DFT results

r2SCAN on HSE06 geometries run on ordered Hf0.5Zr0.5O2 (space group Pc), complex formed by a N-on-O substitution and a Si-on-Hf substitution, polar orthorhombic phase, Hf and Zr in alternate (001) planes, charge +2, spin 1/2, on the O site with 2 Hf and 2 Zr at a mean 2.19 Å, about C1 symmetry, nucleus: Hf with 7 O at 2.09 to 2.24 Å, 3.5 Å from the atom with the most spin finished: site spin magnetisation (Voronoi-cell integration) = 0.002 electrons
r2SCAN on HSE06 geometries run on β-silicon carbide, native Si interstitial, 3C polytype, charge +2, spin 1, about C3v symmetry, nucleus: C with 5 Si at 1.83 to 2.01 Å, 1.83 Å from the atom with the most spin, mean of 3 alike (remark: the ground state is unsure; the cell is far too small for this state) finished: site spin magnetisation (Voronoi-cell integration) = 0.017 electrons
HSE06 hybrid DFT run on silicon-I, complex formed by a substitutional Te impurity and a substitutional Zn impurity, charge +1, spin 1/2, about Cs symmetry, nucleus: Si with 4 Si at 2.36 to 2.37 Å, 3.8 Å from the atom with the most spin, mean of 2 alike (remark: probably depends on the cell's size) finished: site spin magnetisation (Voronoi-cell integration) = 0.029 electrons, spin-up minus spin-down s occupation in the atom's PAW sphere = 0.001 electrons, l = 1 component of the spin population in the atom's PAW sphere = 0.013 electrons, integrated d spin density inside the atomic PAW sphere = 0.001 electrons
PBEsol on HSE06 geometries run on hafnon (hafnium silicate), complex formed by antisite Si on the Hf sublattice and an Y-on-Hf substitution, charge 0, spin 1/2, about Cs symmetry, nucleus: Si with 4 O at 1.59 to 1.65 Å, 3.1 Å from the atom with the most spin (remark: a lower, rearranged state exists) finished: site spin magnetisation (Voronoi-cell integration) = -0.002 electrons
PBEsol on HSE06 geometries run on monoclinic hafnium oxide (space group P21/c), complex formed by a Sc-on-Hf substitution and a Ti-on-Hf substitution, charge 0, spin 1/2, about C1 symmetry, nucleus: Hf with 7 O at 2.03 to 2.22 Å, 2.15 Å from the atom with the most spin (remark: a lower, rearranged state exists) finished: site spin magnetisation (Voronoi-cell integration) = -0.009 electrons
PBEsol on HSE06 geometries run on cubic yttrium oxide (space group Ia-3), complex formed by a F-on-O substitution and a N-on-O substitution, charge -1, spin 1/2, about C1 symmetry, nucleus: Y with 6 O at 2.24 to 2.38 Å, 3.82 Å from the atom with the most spin (remark: this charge is never the stable one) finished: site spin magnetisation (Voronoi-cell integration) = 0.128 electrons
HSE06 hybrid DFT run on α-Al2O3 (space group R-3c), Hf on Al's site next to N on O's site, charge -1, spin 1/2, about C1 symmetry, nucleus: Hf with 1 N at 2.05 Å and 5 O at 2.06 to 2.21 Å, part of the defect and with the most spin finished: site spin magnetisation (Voronoi-cell integration) = 0.636 electrons, spin-up minus spin-down s occupation in the atom's PAW sphere = 0.004 electrons, l = 1 component of the spin population in the atom's PAW sphere = 0.006 electrons, integrated d spin density inside the atomic PAW sphere = 0.601 electrons
DD-PBE0 on HSE06 geometries run on monoclinic zirconia, complex formed by a Cl-on-O substitution and a F-on-O substitution, charge +1, spin 1/2, on the O site with 3 Zr at a mean 2.09 Å and the O site with 3 Zr at a mean 2.09 Å, about C1 symmetry, nucleus: Zr with 7 O at 2.05 to 2.28 Å, 3.18 Å from the atom with the most spin finished: site spin magnetisation (Voronoi-cell integration) = 0.112 electrons
PBEsol on HSE06 geometries run on bixbyite indium oxide (space group Ia-3), complex formed by a Hf-on-In substitution and an interstitial F atom, charge +1, spin 1/2, on the In site with 6 O at a mean 2.19 Å, about C1 symmetry, nucleus: F with 1 Hf at 2.07 Å, 1 In at 2.17 Å and 1 O at 2.23 Å, part of the defect, 2.23 Å from the atom with the most spin (remark: a lower, rearranged state exists) finished: site spin magnetisation (Voronoi-cell integration) = 0.088 electrons
HSE06 hybrid DFT run on tetragonal strontium titanate (space group I4/mcm), complex formed by a Mg-on-Ti substitution and an O vacancy defect, charge +1, spin 1/2, on the O site with 4 Sr and 2 Ti at a mean 2.49 Å, about C1 symmetry, nucleus: Sr with 12 O at 2.63 to 2.93 Å, 2.89 Å from the atom with the most spin (remark: this charge is never the stable one; some of the distortion may be the host's own) finished: site spin magnetisation (Voronoi-cell integration) = -0.004 electrons, spin-up minus spin-down s occupation in the atom's PAW sphere = -0.002 electrons, integrated d spin density inside the atomic PAW sphere = -0.002 electrons
r2SCAN on HSE06 geometries run on diamond (carbon), substitutional Ni impurity, charge -1, spin 3/2, about Td symmetry, nucleus: C with 4 C at 1.52 to 1.55 Å, 3.92 Å from the atom with the most spin, mean of 12 alike finished: site spin magnetisation (Voronoi-cell integration) = 0.024 electrons
DD-PBE0 on HSE06 geometries run on cassiterite (tin dioxide), In-on-Sn substitution, charge 0, spin 1/2, about Cs symmetry, nucleus: Sn with 6 O at 2.04 to 2.07 Å, 4.74 Å from the atom with the most spin finished: site spin magnetisation (Voronoi-cell integration) = 0.000 electrons